First-principles data

formula & space group & functional & remark & result \\
\hline
BiHgO2I & P4mm & rev-vdW-DF2 & - & D_calc 7.97 g/cm³; decomposition energy (negative if stable) 52 meV per atom \\
nadorite (PbSbO₂Cl) & - & HSE06 hybrid DFT & without LO-TO splitting & top zone-centre optical mode 593 cm⁻¹ \\